Calculated properties

CrErF6 in P312 by r²SCAN+U -> bulk modulus 56 GPa